Calculated properties

## coincidence interface of Ir(111) with two sheets of graphene, matched at 13:16 surface cells, rotated by 13.9°, graphene strained by -0.5% and -0.5%
rev-vdW-DF2 results
remark: not checked against measurements; an idealized interface; its electronic or magnetic state is unsure
work of cleavage in Ir, interfacial layer retained at the interface: 5.50 J/m²